Simulation summary

1. Zr4AlIn [No. 38]: N12 volume 21 Å³/atom
2. Ta2RuCo5 [Cmmm], W substituting for Ta, 1 in 8: DFT (LDA) density of states within about 0.4 eV of the Fermi level 1.113 states/eV per atom
3. SnGe2SiSe8 [No. 81], neutral vacancy on the Si sublattice, pure-element reservoirs, 48-atom supercell: r²SCAN+D3(BJ)-ATM defect formation energy 3.9 eV
4. Sr2As [No. 139], neutral vacancy on the Sr sublattice (8-fold site), As-rich environment, 30 atoms per supercell: hybrid DFT (HSE06) (remark: doubtful: it includes the strain energy of another functional's geometry) defect formation energy -1.8 eV
5. Hf2SnS4Se2 [No. 8], neutral Se interstitial, supercell of 27 atoms: M06-HF computed widest gap near the Fermi level 5.592 eV, computed gap between filled and empty levels 5.592 eV
6. Ag2Cr2SiS6 [No. 12], Br-for-S substitution (3-fold site), 1 in every 18 substituted: DFT (r2SCAN) (remark: not the ground state) substitution energy 0.4 eV
7. NaGdSe2 [No. 166], S-for-Se substitution, 7.14% S substitution: hybrid DFT (HSE06) (remark: doubtful: the k-points may have missed a band edge, or a crossing of bands) computed widest gap near the Fermi level 3.215 eV, computed gap between filled and empty levels 3.215 eV
8. (010) arsenopyrite-type FeAsSe surface, 11.6 Å thick layer: HISS (remark: doubtful: it includes the strain energy of another functional's geometry) surface energy 1.1 J/m2
9. Zr3Al2O [No. 213], N-for-O substitution, 1 in every 4 substituted: DFT (PBEsol) density of states within about 0.4 eV of the Fermi level 0.561 states/eV per atom
10. CrIr [Cmmm], (100) surface, 11.4 Å film: BEEF-vdW (remark: doubtful: it includes the strain energy of another functional's geometry) surface energy 2.9 J/m2
11. Pd4Ni2Si7Ge [No. 8]: DFT (r2SCAN) energy of formation -0.3 eV/atom
12. Mg2VO4 [Fd-3m], Au substituting for V, 1 in 4: DFT (r2SCAN) (remark: doubtful) spin polarisation near the Fermi level 32.16 %, net spin moment of the cell 2.402 μB
13. Zr6RhAs2 [P31m], neutral N interstitial, 27-atom cell: DFT (r2SCAN) density of states within about 0.4 eV of the Fermi level 0.620 states/eV per atom
14. SnSi3 [No. 59]: SevenNet-l3i5 (machine-learned potential) volume 24 Å³/atom
15. In8P7Sb [No. 160], neutral vacancy on the In sublattice (site 7 of 8), supercell of 48 atoms: DFT (r2SCAN) (remark: doubtful) net spin moment of the cell 0.111 μB, largest spin moment on one atom 0.032 μB
16. (010) CsRbAuP surface [No. 40], 7.6 Å thick layer: DFT (r2SCAN) surface energy 0.4 J/m2